Simulation summary

Compound, Case, Functional, Remark, Result
"thermally activated (plasma-free) ALD of NiSi2 on NiSi2(111) with Si termination, exposures in the order Ni(CO)4, SiH4, H2", "doses: 10 Pa for 2 s then 100 Pa for 10 s then 100 Pa for 10 s, with 5 s purges", a mean-field microkinetic model on optB88-vdW//rev-vdW-DF2 (worse than guessing on published processes), "this model missed its lab check; growth from the precursor alone may be false; the model has no sink for the precursor's carbon, so any that stays limits growth; saturation is unsure, as dense layers rebuild the surface; no growth of NiSi2, with solid SiC favoured; that may be false, as this functional puts deposition too far uphill; not yet steady", net Ni growth per cycle (100 °C) 0.0076 atoms/nm²; net Si growth per cycle (100 °C) 0.00 atoms/nm²
"three-step thermal ALD of NiSi with NiCl2, SiHCl3 and H2 pulses, in that order, on NiSi(111) with mixed Ni–Si termination", "doses: 10 Pa for 2 s then 100 Pa for 10 s then 100 Pa for 10 s, with 5 s purges", a mean-field microkinetic model on RPBE//rev-vdW-DF2 (worse than guessing on published processes), "this model missed its lab check; growth from the precursor alone may be false; self-limited growth, off the film's composition", net Ni growth per cycle (200 °C) 0.89 atoms/nm²; net Si growth per cycle (200 °C) 0.00 atoms/nm²
"thermal ALD of Ni2Si on Ni-terminated δ-Ni2Si(100) (axes b < a < c) from Ni(iPr-dad)2, then Si3H8", "doses: 10 Pa for 2 s then 100 Pa for 10 s, with 5 s purges, iPr-dad: 1,4-diisopropyl-1,4-diazabutadiene", a mean-field microkinetic model on r2SCAN+rVV10//rev-vdW-DF2 (worse than guessing on published processes), "this model missed its lab check; growth from the precursor alone may be false; the model has no sink for the precursor's carbon, so any that stays limits growth; saturation is unsure, as dense layers rebuild the surface; unlimited, CVD-like growth from an endless supply of gas, off the film's composition, with solid C favoured; the precursor alone deposits more if its residues can form a compound; may be a numerical spike", net Ni growth per cycle (300 °C) 2.5 atoms/nm²; net Si growth per cycle (300 °C) 5.0 atoms/nm²